Computed values

compound  symmetry  case  functional  remark  result
UCo3  R-3m  +4.5% biaxial (0001) strain at constant perpendicular cell length  DFT (r2SCAN)  doubtful  density of states within about 0.4 eV of the Fermi level 1.360 states/eV per atom; spin polarisation near the Fermi level -63.22 %; largest spin moment on one atom 2.322 μB; energy relative to the unstrained cell -98.45 meV/atom; mean in-plane stress, positive in tension 5.782 GPa
V2Ir3Hg  P4/mmm  -  PET-OMAD-S (machine-learned potential)  -  bulk modulus 226 GPa
Ta3WAs4  Pm  -  TM  doubtful: it includes the strain energy of another functional's geometry  energy relative to the Cc order -1.666 meV/atom
chalcopyrite MgSiAs2  I-42d  -1.5% biaxial strain in the (100) plane  hybrid DFT (HSE06)  -  volume 23 Å³/atom